Calculated properties

HSE06 gives Mo on C's site in C (Fd-3m) (charge 0, spin 1, about Td symmetry, nucleus: C with 4 C at 1.54 Å, 3.57 Å from the atom with the most spin, mean of 6 alike) an isotropic ¹³C hyperfine coupling a of 0.03 MHz, an axial ¹³C hyperfine coupling b (A∥ = a + 2b) of 0.45 MHz and a net spin on the atom (in its Voronoi cell) of 0.000 electrons.
DD-PBE0 on HSE06 geometries predicts that a Be–Mg defect pair (Be_Si–Mg_Si) in 4H-silicon carbide (4H polytype, charge 0, spin 1, on the hexagonal site of Si and the hexagonal site of Si, about C1 symmetry, nucleus: C with 3 Si at 1.85 to 1.86 Å and 1 Mg at 2.16 Å, 3.39 Å from the atom with the most spin) (remark: may be spin-contaminated) has an isotropic ¹³C hyperfine coupling a of 17.9 MHz, an axial ¹³C hyperfine coupling b (A∥ = a + 2b) of 15.9 MHz and a net spin on the atom (in its Voronoi cell) of 0.344 electrons.